Calculated properties

RPBE//r²SCAN+rVV10 run on Ge(111)–H (one H per surface Ge) after uptake of 2.4 O per nm², reaction H2O(g) → O(surface) + H2(g), 1.25 nm² slab cell (remark: r2SCAN+rVV10 missed its lab check on metals) finished: average ΔE of reaction over the coverage range from zero to the present coverage = 0.05 eV